Computed values

## bare monoclinic HfO2(-111), C atom (bonded to H and 2 C, and to Hf of the surface; one of 3 alike) of intact adsorbed MgCp2, coverage 0.76 per nm²
HSE06 ΔSCF on r²SCAN+rVV10 geometries results
remark: not checked against measurements; partly dissociated, with a bond stretched by over 18%
C 1s core-level shift with respect to C bound to H, 2 C and Mg in gas-phase magnesocene: -0.84 eV

## α-cristobalite SiO2(101) with 2.4 OSiMe3 and 2.4 OH per nm², C atom (in a molecule with no bond to the surface; bonded to 3 C and Hf; one of 2 alike) of intact adsorbed Hf(MeCp)2Me(OMe), coverage 0.61 per nm²
r²SCAN ΔSCF on r²SCAN+rVV10 geometries results
remark: not checked against measurements; one of several forms of this termination
core-level C 1s binding-energy shift (relative to C bonded to 3 C and Hf in gaseous Hf(MeCp)2Me(OMe)): -0.90 eV
initial-state part of the C 1s shift (relative to C bonded to 3 C and Hf in gaseous Hf(MeCp)2Me(OMe)): -0.26 eV
final-state (screening) part of the C 1s shift (relative to C bonded to 3 C and Hf in gaseous Hf(MeCp)2Me(OMe)): -0.64 eV

## α-Al$_{2}$O$_{3}$ with a hydroxylated (1$\bar{1}$02) facet carrying terminal OH at 4.1 nm⁻² and bridged OH at 4.1 nm⁻², C atom (bonded to 3 H and C; 1.6 Å above the adsorbate-free surface's top heavy atom) of intact adsorbed acetylacetone (enol), surface coverage 0.82 nm⁻²
HSE06 ΔSCF on r²SCAN+rVV10 geometries results
remark: not checked against measurements; at best metastable, as a reacted form is lower
C 1s binding energy shift relative to C bonded to 3 H and C in gas-phase Hacac (1.49 Å from its heavy neighbor): -1.00 eV